Simulation summary

Task: estimate the r2SCAN meta-GGA result for CuGaSnSe4 (I-4) (on the lattice of CuAlSnSe4).
Answer: computed smallest direct gap 0.793 eV

Q: What does HSE06 hybrid DFT give for ordered Mg0.2Zn0.8Se0.6Te0.4 (Cm)?
A: The computed smallest direct gap is 2.211 eV.

Task: estimate the DD-r²SCANH result for Ca2Sc3GaTe8 (Pm) (on the lattice of Ca2Al3GaTe8).
Answer: computed smallest direct gap 2.079 eV

Task: estimate the DD-RSH-CAM+SOC result for pyrochlore Lu2Ti2O7 (Fd-3m).
Answer: computed smallest direct gap 5.522 eV

Task: estimate the HSE06 hybrid DFT result for RbLi2YCl6 (R-3) (+1.8% shear strain between [0001] and [1-100]).
Answer: computed smallest direct gap 6.850 eV, energy relative to the unstrained cell 0.144 meV/atom and shear stress 0.086 GPa

Q: What does HISS+SOC give for AgAlTe2 (I-42d) (-1.6% biaxial strain in the (110) plane)?
A: The computed smallest direct gap is 2.309 eV.
Experimentally, unstrained AgAlTe2 (chalcopyrite, I-42d) has a band gap of 2.27 eV (300 K).

Q: What does r2SCAN meta-GGA give for K2CaCdBi2 (P-4m2) (on the lattice of K2CaCdSb2)?
A: The computed smallest direct gap is 0.621 eV.

Q: What does optB88-vdW give for Rb2LiSb (F-43m)?
A: The computed smallest direct gap is 1.000 eV.

Task: estimate the HSE06+D3 result for YPSe4 (P-1) (at 1.5 GPa).
Answer: computed smallest direct gap 2.040 eV

Q: What does r2SCAN meta-GGA give for cubic ZnTe (-0.8% uniaxial strain along [111])?
A: The computed smallest direct gap is 1.767 eV.
When unstrained ZnTe (F-43m) is measured, the band gap is 2.28 eV (298 K).

Q: What does r2SCAN meta-GGA give for ordered PbS0.8Se0.2 (R3m)?
A: The computed smallest direct gap is 2.138 eV.

Task: estimate the DFT (PBEsol) result for SrPb2SnTe4 (P2/m) (on the lattice of CaPb2SnTe4).
Answer: computed smallest direct gap 0.479 eV